triclinic MnPO₄·6H₂O (P1, triclinic) by r2SCAN meta-GGA -> volumetric mass density 2.25 g/cm^3, energy above the convex hull of competing phases 41 meV per atom, atomization energy per atom 3.96 eV atom⁻¹
cubic Li₇Al (Im-3m, cubic) by DFT (PBE) -> volumetric mass density 0.87 g/cm^3, energy above the convex hull of competing phases 26 meV per atom, atomization energy per atom 1.87 eV atom⁻¹, Fermi-level density of states 0.50 per eV per atom
rhombohedral ordered Rb₀.₅Li₂.₅As (R-3m, rhombohedral) by r2SCAN meta-GGA -> volumetric mass density 2.89 g/cm^3, energy above the convex hull of competing phases 61 meV per atom, atomization energy per atom 2.50 eV atom⁻¹
hexagonal Mn₂NiBe₃ (P6₃/mmc, hexagonal) by r2SCAN meta-GGA -> volumetric mass density 5.42 g/cm^3, energy above the convex hull of competing phases -63 meV per atom, atomization energy per atom 4.09 eV atom⁻¹, Fermi-level density of states 0.04 per eV per atom
triclinic RbNaV₂O₆ (P-1, triclinic) by r2SCAN meta-GGA -> volumetric mass density 2.85 g/cm^3, atomization energy per atom 5.31 eV atom⁻¹
cubic perovskite KVO₃ by DFT (PBE) -> volumetric mass density 4.09 g/cm^3, energy above the convex hull of competing phases 296 meV per atom, atomization energy per atom 5.20 eV atom⁻¹; vs lab value: KVO3 (orthorhombic, Pbcm): density 2.9 g/cm³ (directly measured)
BaMgCdAs2 (I-4m2) by r2SCAN meta-GGA -> volumetric mass density 5.37 g/cm^3, energy above the convex hull of competing phases 40 meV per atom, atomization energy per atom 3.05 eV atom⁻¹
hexagonal ScPt₃B₂ (P6/mmm, hexagonal), non-spin-polarized by r2SCAN meta-GGA -> volumetric mass density 13.34 g/cm^3, atomization energy per atom 6.09 eV atom⁻¹, Fermi-level density of states 0.65 per eV per atom
trigonal WReSiN₃ (P-3m1, trigonal) by r2SCAN meta-GGA -> volumetric mass density 11.38 g/cm^3, atomization energy per atom 6.43 eV atom⁻¹, Fermi-level density of states 0.19 per eV per atom
HgNi3SbO8 (R-3m) by r2SCAN+U -> volumetric mass density 5.61 g/cm^3, energy above the convex hull of competing phases 89 meV per atom, Fermi-level density of states 0.16 per eV per atom
Y3NiAl3Ge2 (P-62m) by DFT (PBE) -> volumetric mass density 5.23 g/cm^3, energy above the convex hull of competing phases -23 meV per atom, atomization energy per atom 4.66 eV atom⁻¹, Fermi-level density of states 0.50 per eV per atom
CaSn2P2 (P63/mmc) by optB86b-vdW -> volumetric mass density 3.96 g/cm^3, energy above the convex hull of competing phases 57 meV per atom
vacancy-ordered double perovskite Cs₂HfBr₆ by r2SCAN+rVV10 -> volumetric mass density 4.92 g/cm^3, energy above the convex hull of competing phases -103 meV per atom, atomization energy per atom 3.83 eV atom⁻¹
rhombohedral ZrVW₈ (R-3m, rhombohedral) by DFT (PBE) -> volumetric mass density 16.43 g/cm^3, energy above the convex hull of competing phases 69 meV per atom, atomization energy per atom 7.88 eV atom⁻¹, Fermi-level density of states 0.49 per eV per atom
tetragonal MgB₂O₄ (I-4, tetragonal) by r2SCAN+U -> volumetric mass density 3.16 g/cm^3
cubic WMnCo₂ (Fm-3m, cubic) by r2SCAN meta-GGA -> volumetric mass density 11.69 g/cm^3, atomization energy per atom 5.23 eV atom⁻¹, Fermi-level density of states 0.266 per eV per atom